DFT results

## •Si≡Si3 defect near the HfSiO$_4$/Si(001) interface, 0.6 Å into the Si from interface 1, the upper (001) face of Si against HfSiO4, total charge 0, reaction: Si-H + HCl → Si-Cl + H2
r²SCAN + harmonic transition-state theory results
remark: one path at one site in one model; only H's modes are counted; no tunnelling; not checked against measurements
forward-rate isotope ratio, H over D, at T = 125 °C: 1.6
forward-rate isotope ratio, H over D, at T = 400 °C: 1.5
ratio of reverse rate constants for H and D, k$_r$(H)/k$_r$(D), at 125 °C: 1.7
ratio of reverse rate constants for H and D, k$_r$(H)/k$_r$(D), at 400 °C: 1.7

## normal Si–O bond near the interface of SiO$_2$ on Si$_{0.5}$Ge$_{0.5}$(001) with its lattice strained to that of Si, 0.6 Å into the Si0.5Ge0.5 from interface 1, total charge 0, reaction: Si-O + HF → Si-F + H-O
r²SCAN + harmonic transition-state theory results
remark: one path at one site in one model; only H's modes are counted, with one too many at the saddle; no tunnelling; not checked against measurements
forward-rate isotope ratio, H over D, at T = 125 °C: 1.6
forward-rate isotope ratio, H over D, at T = 400 °C: 1.4
ratio of reverse rate constants for H and D, k$_r$(H)/k$_r$(D), at 125 °C: 1.8
ratio of reverse rate constants for H and D, k$_r$(H)/k$_r$(D), at 400 °C: 1.4

## ordinary near-interfacial Si-Si bond in atomistic model 2 of SiO$_2$ on a Si(001) substrate, 1.9 Å into the Si from interface 1, total charge 0, reaction: Si-Si + HCl → Si-Cl + H-Si
r²SCAN + harmonic transition-state theory results
remark: one path at one site in one model; only H's modes are counted; no tunnelling; not checked against measurements
forward-rate isotope ratio, H over D, at T = 125 °C: 2.3
forward-rate isotope ratio, H over D, at T = 400 °C: 1.8
ratio of reverse rate constants for H and D, k$_r$(H)/k$_r$(D), at 125 °C: 2.2
ratio of reverse rate constants for H and D, k$_r$(H)/k$_r$(D), at 400 °C: 1.7

## Si• with Ge, O and Si back bonds near the interface of HfO$_2$/SiO$_2$ on Si$_{0.5}$Ge$_{0.5}$(001) coherently strained to Si, 0.4 Å into the Si0.5Ge0.5 from interface 4, the lower (001) face of Si0.5Ge0.5 against SiO2, total charge 0, reaction: Si• + H2O → Si-OH + H
r²SCAN + harmonic transition-state theory results
remark: one path at one site in one model; the released atom ends up bonded, not free; more than one step, with one saddle converged; only H's modes are counted; no tunnelling; not checked against measurements
forward-rate isotope ratio, H over D, at T = 125 °C: 6.6
forward-rate isotope ratio, H over D, at T = 400 °C: 3.1
ratio of reverse rate constants for H and D, k$_r$(H)/k$_r$(D), at 125 °C: 2.9
ratio of reverse rate constants for H and D, k$_r$(H)/k$_r$(D), at 400 °C: 2.0

## ordinary Si-O bond near the interface of HfO$_2$ with Si(001), 0.4 Å into the Si from interface 1, the upper (001) face of Si against HfO2, total charge 0, reaction: Si-O + H2O → Si-OH + H-O
r²SCAN + harmonic transition-state theory results
remark: one path at one site in one model; the bonds that change differ from those named; only H's modes are counted, with one too many at the saddle; no tunnelling; not checked against measurements
forward-rate isotope ratio, H over D, at T = 125 °C: 2.2
forward-rate isotope ratio, H over D, at T = 400 °C: 1.6
ratio of reverse rate constants for H and D, k$_r$(H)/k$_r$(D), at 125 °C: 1.5
ratio of reverse rate constants for H and D, k$_r$(H)/k$_r$(D), at 400 °C: 1.3

## an O vacancy near the interface of amorphous Al2O3 on SnO(001), 1.7 Å into the amorphous Al2O3 from interface 1, total charge 0, reaction: the O vacancy + H2 → 2 H on its cations
r²SCAN+rVV10 + harmonic transition-state theory results
remark: one path at one site in one model; only H's modes are counted; no tunnelling; not checked against measurements
forward-rate isotope ratio, H over D, at T = 125 °C: 2.8
forward-rate isotope ratio, H over D, at T = 400 °C: 2.3
ratio of reverse rate constants for H and D, k$_r$(H)/k$_r$(D), at 125 °C: 2.5
ratio of reverse rate constants for H and D, k$_r$(H)/k$_r$(D), at 400 °C: 1.8

## near-interface O dangling bond bonded to three Hf for a-HfO$_2$ on 1L-MoS$_2$, 1.8 Å into the amorphous HfO2 from interface 1, total charge 0, reaction: O-H → bare O + H on a nearby anion
r²SCAN+rVV10 + harmonic transition-state theory results
remark: one path at one site in one model; only H's modes are counted; no tunnelling; not checked against measurements
forward-rate isotope ratio, H over D, at T = 125 °C: 3.7
forward-rate isotope ratio, H over D, at T = 400 °C: 2.4
ratio of reverse rate constants for H and D, k$_r$(H)/k$_r$(D), at 125 °C: 3.2
ratio of reverse rate constants for H and D, k$_r$(H)/k$_r$(D), at 400 °C: 2.1

## V_O near the interface of amorphous Al$_2$O$_3$ deposited on monolayer WSe$_2$, 5.8 Å into the amorphous Al2O3 from interface 1, total charge +1, reaction: H in the O vacancy → the vacancy + H on a nearby anion
r²SCAN+rVV10 + harmonic transition-state theory results
remark: one path at one site in one model; only H's modes are counted; no tunnelling; not checked against measurements
forward-rate isotope ratio, H over D, at T = 125 °C: 1.8
forward-rate isotope ratio, H over D, at T = 400 °C: 1.5